Calculated properties

## TiHfCN [P4/nmm]
r2SCAN results
total magnetic moment per atom: 0.00 μB per atom

## Ti12Bi4N9 [C2/m]
r2SCAN results
total magnetic moment per atom: 0.00 μB per atom

## Co2La2SrO6 [C2/m]
r2SCAN+U results
total magnetic moment per atom: 0.00 μB per atom

## Ba4Mn3PoP8O32 [C2/m]
r2SCAN+U results
remark: the magnetic order is undecided
total magnetic moment per atom: 0.06 μB per atom

## MnGeO4 [Pbcn]
r2SCAN+rVV10 results
total magnetic moment per atom: 0.00 μB per atom

## Ta3GaSe6 [P6_322]
r2SCAN results
total magnetic moment per atom: 0.00 μB per atom

## Nb4TiSi2Sb [I4/mcm]
r2SCAN results
total magnetic moment per atom: 0.00 μB per atom

## Al4InN5 [Cc]
HSE06 results
total magnetic moment per atom: 0.00 μB per atom

## Pt2PdNi [P4/mmm]
r2SCAN results
total magnetic moment per atom: 0.52 μB per atom

## TlHf2N [P6_3/mmc]
r2SCAN results
total magnetic moment per atom: 0.00 μB per atom

## AlV3C2 [P6_3/mmc]
r2SCAN results
total magnetic moment per atom: 0.00 μB per atom

## NiYSi [I4_1md]
PBEsol results
total magnetic moment per atom: 0.00 μB per atom

## CeB2 [P6/mmm]
r2SCAN results
total magnetic moment per atom: 0.00 μB per atom

## Co4MgSc3Si4 [Pm]
r2SCAN results
total magnetic moment per atom: 0.00 μB per atom

## Ba8Sr8Ca7GdTaMo7O48 [P1]
r2SCAN results
remark: the magnetic order is undecided
total magnetic moment per atom: 0.09 μB per atom

## Mg45Y12Lu [R3m]
r2SCAN results
total magnetic moment per atom: 0.00 μB per atom

## Ti4Tl2O9 [P-1]
r2SCAN+rVV10 results
total magnetic moment per atom: 0.00 μB per atom

## Ta4WReB4 [P4/m]
r2SCAN results
total magnetic moment per atom: 0.00 μB per atom

## Bi2PtSe2 [P1]
r2SCAN results
total magnetic moment per atom: 0.00 μB per atom

## magnesium tungstate (MgWO4) [Cmcm]
r2SCAN+U results
total magnetic moment per atom: 0.00 μB per atom

## MoGaTe2S [R3m]
r2SCAN+rVV10 results
total magnetic moment per atom: 0.00 μB per atom

## La3N4H3 [R3m]
r2SCAN results
total magnetic moment per atom: 0.00 μB per atom

## Al3Au4Cu2 [Imm2]
r2SCAN results
total magnetic moment per atom: 0.00 μB per atom

## CsPtGa4Si2 [P4/mmm]
r2SCAN results
total magnetic moment per atom: 0.00 μB per atom

## B4AsP3 [Pmn2_1]
r2SCAN results
total magnetic moment per atom: 0.00 μB per atom

## Sr3Mg2As2Se2 [R-3m]
r2SCAN+rVV10 results
total magnetic moment per atom: 0.00 μB per atom

## BiTc3Zr4Ba [P4/nmm]
r2SCAN results
total magnetic moment per atom: 0.00 μB per atom

## Ti4CuAu3 [P4mm]
r2SCAN results
total magnetic moment per atom: 0.00 μB per atom

## Ag3NbPo4 [P-43m]
r2SCAN+rVV10 results
total magnetic moment per atom: 0.00 μB per atom

## sudburyite (palladium antimonide)
r2SCAN+rVV10 results
total magnetic moment per atom: 0.00 μB per atom

## LiZn2InTe4 [Pmn21]
HSE06 results
total magnetic moment per atom: 0.00 μB per atom

## Co4Te3O12 [P-1]
r2SCAN+U+rVV10 results
total magnetic moment per atom: 0.00 μB per atom